First-principles data

Task: estimate the DD-PBE0 on HSE06 geometries result for Li on Al's site next to O on N's site in wurtzite AlN (P63mc) (charge 0, spin 1/2, about Cs symmetry, nucleus: Al with 4 N at 1.87 to 1.89 Å, 1.89 Å from the atom with the most spin) (remark: the isotropic part lacks core polarization).
Answer: a_iso(²⁷Al) -26.5 MHz and b(²⁷Al) = (A_∥ − A_iso)/2 1.28 MHz

Task: estimate the DD-PBE0 on HSE06 geometries result for an interstitial Mo atom in sapphire (Al2O3) (charge +2, spin 1, about S6 symmetry, nucleus: Al with 6 O at 1.79 to 2.13 Å, 2.3 Å from the atom with the most spin, mean of 2 alike) (remark: the isotropic part lacks core polarization).
Answer: a_iso(²⁷Al) -19.4 MHz and b(²⁷Al) = (A_∥ − A_iso)/2 0.55 MHz